When monoclinic BiSb$_{3}$PO$_{4}$Cl (Cm) is calculated with MACE-MPA-0 (machine-learned potential) (remark: doubtful: the cell and its end members may not have kept one structure), the energy of mixing from Bi4PO4Cl and Sb4PO4Cl in the C2/m structure is -18.06 meV/atom.